Calculated properties

## ordered ZnSnSb₁.₅P₀.₅ (space group No. 5)
r2SCAN+rVV10 results
lowest antisite pair formation energy: 0.55 eV

## Sc₇Pt₂S₂ (space group No. 12), elements: metals
r2SCAN results
remark: another defect is cheaper
lowest antisite pair formation energy: 2.95 eV